First-principles data

the reaction Si2H6* + Cl* → SiH3SiH2* + HCl* on Si-terminated Mo3Si(110) precovered with 8.9 Cl per nm², 1.35 nm² cell; rev-vdW-DF2 (remark: this method missed its lab check on clean surfaces' barriers; the barrier may be too high, as the path starts above the reactants' lowest state; the surface itself rearranges; the layer rearranges into a higher form than its reference, and a lower one may exist; the clean surface was searched harder than the layer; it binds differently on the clean surface); energy of the transition state less that on the clean surface, both relative to the gas 3.82 eV
magnesium and zirconium co-doped Al0.75Sc0.25N, rocksalt phase, at 4.17% and 4.17% of the cation sites, respectively, stress-free, one quasi-random Al32Sc12Zr2Mg2N48 cell; HSE06 on r2SCAN+rVV10 geometries (remark: not checked against measurements); highest filled level relative to the wurtzite phase's (aligned at the anions) 0.93 eV; lowest empty level relative to the wurtzite phase's (aligned at the anions) -0.55 eV
fourth intermediate in the aqueous cleavage of the Si-N bond of SiF3-NHSi(NH2)3 (a cluster model of silicon nitride) by F⁻, 3 further explicit waters, etchant at 1 mol/L, associative path; at this point: adduct; B3LYP-D4/C-PCM; Si-N distance (bond to the leaving group) 2.002 Å; Si-O distance (new bond) 1.748 Å; angle between the new bond and the bond to the leaving group 90 degrees
A-type La2O3, Co-on-La substitution, charge +2, spin 3, about Cs symmetry, nucleus: La with 7 O at 2.32 to 2.77 Å, 3.39 Å from the atom with the most spin; r2SCAN on HSE06 geometries (remark: a lower, rearranged state exists); net spin on the atom (in its Voronoi cell) 0.001 electrons
TiB2 (space group P6/mmm), Mn solute, rich limits set by the pure elements or spontaneous vacancies, ignoring other compounds; PBEsol on r2SCAN geometries (remark: not checked against measurements; may not be converged with the cell's size; this route is in doubt); equilibrium activation energy of diffusion as an interstitial, from its most stable site (Ti-rich) 5.41 eV; equilibrium activation energy of diffusion as an interstitial, from its most stable site (B-rich) 8.79 eV
monoclinic ZrO2, Sc-on-Zr substitution neighboring a N-on-O substitution, charge -1, spin 1/2, on the O site with 4 Zr at a mean 2.21 Å, about C1 symmetry, nucleus: Zr with 6 O at 2.09 to 2.25 Å and 1 N at 2.21 Å, 2.21 Å from the atom with the most spin; DFT-HSE06 (remark: this charge is never the stable one); net spin on the atom (in its Voronoi cell) -0.008 electrons; net s spin on the atom (in its PAW sphere) -0.003 electrons; net p spin on the atom (in its PAW sphere) -0.001 electrons; net d spin on the atom (in its PAW sphere) -0.008 electrons
amorphous In2O3, O atom (of those within 4 Å) whose 1s level changes most at an O vacancy holding one H (charge +1); HSE06 ΔSCF on r2SCAN geometries (remark: not checked against measurements; a learned potential made the glass; some sites include a lasting rearrangement of the glass); scatter (1σ) of the core-level O 1s binding-energy shift (over 21 sites) 0.32 eV
five-coordinate site of α-AlF3(01-12), ligand transfer F* + AlCl(CH3)2 → Cl* + AlF(CH3)2, which hands Cl to a top Al atom (originally bonded to 5 F), 1.92 nm² cell; rev-vdW-DF2//r2SCAN+rVV10 (remark: not checked against measurements; the ligand ends on another atom); reaction energy (from the separated reactants to the separated products) 0.11 eV
GaF3·(CH3)3CNH2 adduct preceding gas-phase protolysis to Ga((CH3)3CNH)F2 and HF, singlet; ωB97X-D3(BJ); H-F distance (bond that the reaction forms) 2.68 Å; H-F Mayer bond order (bond that the reaction forms) 0.00
monoclinic HfO2(001) after fluorination, with 7.6 F atoms/nm² in bridge sites, Ge atom (bonded to 4 H) of intact adsorbed GeH4, coverage 0.95 per nm²; r2SCAN ΔSCF on r2SCAN+rVV10 geometries (remark: not checked against measurements; one of several forms of this termination; the surface is metastable, as it has a lower form; a 3p hole stands in for the 3d one); core-level Ge 3d5/2 binding-energy shift (relative to Ge bonded to 4 H in gaseous GeH4) -0.25 eV; initial-state part of the Ge 3d5/2 shift (relative to Ge bonded to 4 H in gaseous GeH4) 1.03 eV; final-state (screening) part of the Ge 3d5/2 shift (relative to Ge bonded to 4 H in gaseous GeH4) -1.28 eV
OH⁻ attack on a Ge(OH)3-OGe(OH)3 cluster representing GeO2 with Ge–O bond rupture in aqueous medium, 4 further explicit waters, etchant at 1 mol/L, associative path; ωB97M-V/SMD//B3LYP-D4 (remark: this method missed its lab check); electronic energy of the reactant complex relative to the separated reactants -111.4 kJ/mol; electronic energy of the first transition state relative to the separated reactants (Ge-O forms and H transfer) -88.0 kJ/mol; electronic energy of the intermediate relative to the separated reactants (adduct) -127.6 kJ/mol; electronic energy of the second transition state relative to the separated reactants (Ge-O breaks) -95.3 kJ/mol; electronic energy of the product complex relative to the separated reactants -109.0 kJ/mol
adatom of tungsten on the C11b-phase WSi2(103) surface terminated by both Si and W atoms, ideal cut; DFT-PBEsol (remark: the same calculation in r2SCAN missed its lab check on pure metals' adatoms; its lowest form is W on Si's site plus Si adatom; this ideal face wouldn't be stable in equilibrium; may not be converged with the cell's size); activation energy of diffusion, formation plus migration (along [010], stoichiometric crystal at 300 °C) 2.33 eV